Calculated properties

Within r2SCAN on HSE06 geometries, a vacancy–carbon defect pair (V_As–C_As) in zinc blende gallium(III) arsenide (charge -1, spin 1/2, about C1 symmetry, nucleus: Ga with 4 As at 2.45 to 2.48 Å, 4.09 Å from the atom with the most spin) (remark: this charge is never the stable one) is found to have an integrated spin magnetization in the atom's Voronoi volume of 0.028 electrons.
Within r2SCAN+rVV10 on rescaled rev-vdW-DF2 geometries, subsurface F interstitial in Ni-terminated δ-Ni₂Si(100) (axis convention b < a < c, θ(F) = 1.9 nm⁻², preferred site between 2.15 and 4.3 Å deep) (remark: the same calculation in rev-vdW-DF2 missed its lab check on pure metals; the clean slab may be magnetic; metastable, as a structure with a displaced host atom lies lower) is found to have a F absorption energy relative to gas-phase HF − ½ H₂ (negative = exothermic) of 3.54 eV.
polar orthorhombic (Pca21) HfO2 with Gd on 12.5% of the cation sites, Si on 6.25% of the cation sites and compensating vacancies on 3.12% of the O sites (stress-free, one quasi-random Hf26Gd4Si2O62 cell) was studied in HSE06 on r2SCAN+rVV10 geometries (remark: not checked against measurements; the polar phase is strongly distorted; 4f levels left out), where its theoretical energy band gap (counting any defect levels) equals 5.57 eV.
Within DD-r2SCAN, C on O's site next to P on Si's site in α-quartz SiO2 (space group P3221) (net spin 1 μB at charge 0 and 0 μB at charge -1) is found to have a ΔQ (0/-1) of 1.83 amu^½ Å and a maximum ionic displacement between the 0 and -1 charge states of 0.17 Å.
Within LDA, antipolar orthorhombic (Pbca) HfO₂ doped with 6.25 cat.% Lu, charge-compensated by oxygen vacancies on 1.56% of the O sites (Hf₃₀Lu₂O₆₃ SQS supercell, one configuration, matched to the polar phase's (001) plane at -2% biaxial strain, own lowest-energy orientation) (remark: not checked against measurements) is found to have a ΔE relative to the polar Pca2_1 film of -46.3 meV per formula unit.
An O atom (bonded to 4 In; 3.10 Å from the defect) at interstitial H (charge -1; as a hydroxyl; nearest metals In at 2.4 Å, In at 2.6 Å, In at 2.6 Å, In at 2.9 Å and In at 2.9 Å) in amorphous In2O3 was studied in HSE06 on r2SCAN geometries (remark: such values missed their lab check; a learned potential made the glass; it may ionize in a larger cell; metals trap two of the electrons, and in HSE06 such forms are almost never as stable as charge +1; includes a lasting rearrangement of the glass; the sign means little, as η is near 1), where its ¹⁷O quadrupolar coupling constant C_Q equals 1.73 MHz.
2H-MoTe2 (P63/mmc) with Re on 12.5% of the Mo sites (1.6×10²¹ cm⁻³) (bulk layered crystal, periodic array of neutral dopants, at the undoped r2SCAN+rVV10 lattice, site symmetry mm2, no spin-orbit coupling) was studied in TASK on r2SCAN+rVV10 geometries (remark: not checked against measurements; another form is close in energy, and other methods may prefer it), where its M_tot per dopant equals 0.99 μ_B, its local magnetization on Re equals 0.54 μ_B and its magnetic moment on the nearest neighbors of Re equals -0.12 μ_B.
Antimony-site aluminum in stibnite antimony(III) sulfide (space group Pnma) (4c site, 5 sulfur neighbours, average distance 2.70 Å, chemical potentials fixed at the pure-element values) was studied in HSE06 (remark: a lower state may be missing; not checked against measurements), where its defect formation energy at mid-gap equals -1.88 eV, its most stable charge state with the Fermi level at midgap equals 0.00 e, its energy of formation for net charge 0 with the electron chemical potential at the VBM equals -1.88 eV and its energy of formation for net charge -2 with the electron chemical potential at the VBM equals 1.26 eV.
Within PBEsol, the band of the antisymmetric deformation of GeH3 bonded to Si (mixed with the antisymmetric deformation of GeH3 bonded to Sn; 2 modes per cell) at the reacting site after the step Ge2H6(g) → GeH3* + GeH3* (at the two atoms of one dimer (bare Si and bare Sn)) on otherwise H-terminated Si(001)-2×1 (in-plane cell area of 2.4 nm²) (remark: not checked against measurements; the product may have lower forms) is found to have an IR intensity per cell with the field normal to the surface of 3.4 km/mol.
the second transition state in the aqueous cleavage of the Si-N bond of Si(NH2)(OH)2-N(SiH3)2 (a cluster model of silicon nitride) by H3PO4 with H3O⁺ (3 further explicit waters, etchant at 1 mol/L, its parts already together, associative path; at this point: 2 H transfers) was studied in B3LYP-D4/C-PCM, where its Si–N_LG distance (LG: leaving group) equals 1.862 Å and its imaginary-mode frequency νi (magnitude) equals 381 cm^-1.
Within RPBE//rev-vdW-DF2, chd adsorbed on Ru(0001) precovered with 1.3 PhEt per nm² (1.59 nm² cell, PhEt: ethylbenzene, chd: 1,3-cyclohexadiene) (remark: the same calculation in rev-vdW-DF2 missed its lab check on clean surfaces) is found to have a chemisorption or physisorption energy (negative if bound) of 0.10 eV.
a shorted capacitor of tetragonal (P4mm) BaTiO3 (001) between Ru(0001) electrodes (11 cation planes thick, ending in TiO2, hcp Ru strained to fit the film, abrupt single-domain model, planes counted from the interface that the polarization points away from) was studied in r2SCAN+rVV10 (remark: not checked against measurements), where its mean QTAIM charge of the cations in cation plane 1 equals 2.10 e, its mean QTAIM charge of the cations in cation plane 2 equals 1.56 e, its mean QTAIM charge of the cations in cation plane 3 equals 2.28 e, its mean QTAIM charge of the cations in cation plane 4 equals 1.56 e, its mean QTAIM charge of the cations in cation plane 5 equals 2.29 e and its mean QTAIM charge of the cations in cation plane 6 equals 1.56 e.
Within PBEsol, niobium trialuminide (NbAl₃) (space group I4/mmm) (D0₂₂ structure, isotropic pressure of 8 GPa) is found to have a unit cell dimension a of 3.759 Å and a c of 8.408 Å.
the first transition state in the aqueous cleavage of the Si-N bond of Si(NH2)2(OH)-N(SiH3)2 (a cluster model of silicon nitride) by OH⁻ with N(CH3)4⁺ (3 further explicit waters, etchant at 1 mol/L, its parts already together, associative path; at this point: Si-O forms and H transfer) was studied in B3LYP-D4/C-PCM, where its Si–N_LG distance (LG: leaving group) equals 1.772 Å, its imaginary-mode frequency νi (magnitude) equals 134 cm^-1, its Si···O distance for the bond being formed equals 2.546 Å and its ∠(forming bond, bond to LG) equals 174 degrees.
Within PBEsol on r2SCAN geometries, iridium-site indium in iridium monosilicide (IrSi) (space group Pnma) (rich limits from the elemental reference phases or the onset of spontaneous vacancy formation, neglecting secondary compound phases) (remark: not checked against measurements) is found to have a heat of solution of bulk indium at the Ir-rich limit of 1.93 eV and a heat of solution of bulk indium at the Si-rich limit of 0.47 eV.
The etch step (*N)2Si(OH)2 + H2O(g) + H2O(g) → (*N)Si(OH)3 + *NH + H2O(g) (H2O breaking the Si-N back bond, with a second H2O as the proton's relay; once the site has reacted with 1 H2O) on β-phase Si₃N₄ (101̄0) surface functionalized with NH₂ at 4.5 groups/nm² and NH at 4.5 groups/nm² (simulation cell of 1.32 nm²) was studied in HSE06-D3(BJ)//r2SCAN+rVV10 (remark: not checked against measurements), where its E(slab with both reactants co-adsorbed) − E(slab) − ΣE(isolated molecules) equals -1.37 eV, its relative energy of the separated products (separated reactants = 0) equals -0.22 eV, its ΔE on going from isolated reactants to isolated products at the preferred site among those tested equals -0.45 eV and its ΔE (separated reactants → adsorbed products) equals -0.69 eV.
the transition state of the gas-phase abstraction Cu(P(CH3)3)(acac) + Cl → Cu(CH3C(O)CHC(CH2)O)(P(CH3)3) + HCl (doublet path; acac: acetylacetonate) was studied in ωB97X-D3(BJ), where its absolute frequency of the imaginary mode equals 889 cm^-1, its Hirshfeld charge of the first reactant fragment equals 0.22 e and its summed atomic spin populations Σρ_spin of the reactant 1 fragment equals 0.58.
Within r2SCAN on HSE06 geometries, a nitrogen–fluorine defect pair (N_O–F_O) in rutile stannic oxide (space group P4₂/mnm) (charge +1, spin 1/2, about C2v symmetry, nucleus: F with 3 Sn at 2.16 to 2.24 Å, part of the defect, 2.66 Å from the atom with the most spin) is found to have an integrated spin magnetization in the atom's Voronoi volume of -0.003 electrons.
a wurtzite-phase Al₀.₆₇Sc₀.₃₃N (0001) layer between two grounded Ti-terminated TiN (111) contacts (8 cation planes thick, ordered alloy with zigzag chains of the rarer cation, rock-salt TiN strained to fit the film, abrupt single-domain model, polarized from bottom to top, with one added N atom in the layer of cation plane 5 from the bottom, one per 55 Å², neutral cell) was studied in r2SCAN+rVV10 (remark: not checked against measurements; the electrode is strained by up to 5.6%), where its relaxed nearest-neighbor N–Sc distance for the added N equals 2.12 Å, its distance from the added N to the nearest N (after relaxation) equals 1.48 Å and its relaxed nearest-neighbor N–Al distance for the added N equals 1.84 Å.
Within r2SCAN+rVV10, the etch step (*Sb)2(*SbF)GaF → the surface without it + GaF(g) (GaF leaving; once the site has reacted with 1 F2) on GaSb (110) surface, no adsorbates (surface area of 1.58 nm² per cell) (remark: it's only for a move to another site; the saddle may be that of another motion) is found to have a transition-state Bader charge of the reacting Ga atom of 0.69 e.
An O atom (bonded to 2 In and 2 Ga; 3.90 Å from the defect) at an O vacancy holding one H (charge -1; as H on metal; the missing O was bonded to 1 In and 2 Ga; nearest metals In at 1.7 Å, Ga at 1.9 Å, Ga at 2.4 Å, In at 3.2 Å and Ga at 3.4 Å) in amorphous InGaO_x (In/Ga = 2/1) was studied in LAK on r2SCAN geometries (remark: such values missed their lab check; a learned potential made the glass; it may ionize in a larger cell; metals trap two of the electrons, and in HSE06 such forms are almost never as stable as charge +1), where its ¹⁷O quadrupolar coupling constant C_Q equals 3.63 MHz.
Hafnium-site palladium in monoclinic hafnium dioxide (space group P2₁/c) (charge -3, spin 1/2, about C1 symmetry, nucleus: Hf with 7 O at 1.95 to 2.29 Å, 3.67 Å from the atom with the most spin) was studied in HSE06, where its integrated spin magnetization in the atom's Voronoi volume equals 0.007 electrons and its d-orbital spin population in the atom's PAW sphere equals 0.006 electrons.
An O atom (bonded to 2 In, 1 Ga and 1 Zn; 3.04 Å from the defect) at an O vacancy with one H 3.6 Å away (charge -1; as H on metal; the missing O was bonded to 2 In, 1 Ga and 1 Zn; the metals nearest to the vacant site are Zn at 1.8 Å, In at 1.8 Å, Zn at 2.5 Å, In at 2.7 Å and In at 3.5 Å) in In-Ga-Zn oxide (amorphous, 4:1:1 metal atomic ratio) was studied in HSE06 on r2SCAN geometries (remark: such values missed their lab check; a learned potential made the glass; it may ionize in a larger cell; metals trap two of the electrons, and in HSE06 such forms are almost never as stable as charge +1), where its ¹⁷O quadrupolar coupling constant C_Q equals 2.29 MHz.
Within DD-RSH-CAM, Re on Al's site in zinc-blende AlP (space group F-43m) (remark: a charge may not be stable) is found to have a lowest stable net charge of -1 e.
Within PBEsol on r2SCAN geometries, oxygen-site bismuth in iridium dioxide (IrO₂) (space group P4₂/mnm) (remark: not checked against measurements) is found to have a solution energy of Bi relative to bulk Bi and O₂ of 8.78 eV.
the reaction HCOOH* + F* → HCOO* + HF* on Ir(211) precovered with 12.8 F per nm² (1.09 nm² cell) was studied in rev-vdW-DF2 (remark: this method missed its lab check on clean surfaces' barriers; the layer rearranges into a higher form than its reference, and a lower one may exist; it binds differently on the clean surface; the clean surface's value is doubtful), where its coverage-induced shift of the transition-state energy from its clean-surface value, both relative to the gas phase equals 1.80 eV.
Al–N bond cleavage in Al(OH)₂(H₂O)-NHAl(OH)₂(H₂O) (AlN cluster model) by acetic acid in aqueous solution (3 additional explicit H₂O, etchant at 1 mol L⁻¹, path starting with binding of the new group at the metal center) was studied in LC-ωPBE-D3(BJ)/SMD//B3LYP-D4 (remark: this method missed its lab check; the change with temperature is unreliable; rough, as its top isn't a saddle; the metal has fewer neighbors than in many solids, so may react far more easily than its film; the metal may hold too few waters; ωB97M-V's barriers on metals are below measured ones; forms with a further bridge, which can be much lower, were left out), where its log10 k (Eyring, per bond, k in s⁻¹, 80 °C, 1 M etchant) equals 5.1.
the aqueous oxidation of the In-As bond of In(OH)2(H2O)-AsH2 (a cluster model of InAs) by Cl2 (3 further explicit waters, etchant at 1 mol/L, multistep oxidation) was studied in ωB97M-V/SMD//B3LYP-D4 (remark: this method missed its lab check; no saddle was found, so a constrained structure stands in for it; includes the metal's uptake of water; the metal may hold too few waters), where its electronic energy of the first transition state relative to the separated reactants (In-Cl forms, As-Cl forms and Cl-Cl breaks) equals -63.6 kJ/mol, its electronic energy at the second saddle point (forming As···O bond) with the separated reactants taken as zero equals -336.0 kJ/mol and its ΔEel of the In–As bond-breaking transition state TS3 vs. separated reactants equals -336.0 kJ/mol.
Within r2SCAN+rVV10, the reaction O-H* + O-ZrCl3* → (O)2ZrCl2* + HCl (later ligand exchange; following O-H* + ZrCl4 → O-ZrCl3* + HCl; the grafted Zr is bonded to one O and two OH of the surface) on hydroxyl-terminated α-Al₂O₃(0001), 15.3 bridging OH per nm² (A = 1.37 nm² per surface cell) (remark: other bonds change too; the saddle covers only part of the step) is found to have a zero-point correction to the activation barrier of -0.13 eV.
GaAlAs₂ (space group P-4m2) with 12.5% of the Ga atoms replaced by Be (1.4×10²¹ cm⁻³) (ordered alloy supercell, periodic charge-neutral doping, pristine r2SCAN lattice constants, SOC not included) was studied in LAK on r2SCAN geometries (remark: not checked against measurements), where its relative band velocity at EF (doped/undoped, with the dopant-array band-folding correction) equals 0.99, its spectral weight of the band crossing EF after unfolding equals 97 %, its projection of the band onto Be atoms at the Fermi surface equals 1.9 % and its site-projected band weight at the Fermi surface (replaced atom, before doping) equals 2.0 %.
gaseous GaCl3(OMe2) (name: trichloro(dimethyl ether)gallium) was studied in binary-encounter-Bethe (BEB) theory on Hartree-Fock orbitals with an ωB97M-V threshold (remark: this method missed its lab check), where its maximum total electron-impact ionization cross section equals 18.2 Å².
Lanthanum-site cobalt in hexagonal lanthanum(III) oxide (space group P3̄m1) (spin state with total moment 5 μB for defect charge +3 and 6 μB for defect charge +2) was studied in HSE06 (remark: the same atoms are lower as another defect; may be a broken-symmetry spin state; the spin is unsure), where its ΔQ (+3/+2) equals 4.51 amu^½ Å and its maximum ionic displacement between the +3 and +2 charge states equals 0.43 Å.